DFT results

r2SCAN predicts that an ordered alloy with silicon at a site fraction x = 1/8 on the gallium sublattice of GaAs (gallium arsenide) (space group #216) (neutral Ga7SiAs8 cell of symmetry F-43m, in shear on (111) along [11-2], other stresses relaxed) has a volume change (at 21% shear strain) of -2.2 %, a volume change (at 24.5% shear strain) of -2.7 %, a volume change (at 28% shear strain) of -3.2 %, a volume change (at 31.5% shear strain) of -3.8 %, a volume change (at 35% shear strain) of -4.5 % and a volume change (at 38.5% shear strain) of -5.2 %.
r2SCAN predicts that WC (tungsten carbide) (space group #187) (WC-type structure, in shear on (0001) along [2-1-10], other stresses relaxed) has a volume change (at 1.4% shear strain) of 0.0 %, a volume change (at 3.5% shear strain) of 0.1 %, a volume change (at 7% shear strain) of 0.4 %, a volume change (at 10.5% shear strain) of 0.8 % and a volume change (at 14% shear strain) of 1.4 %.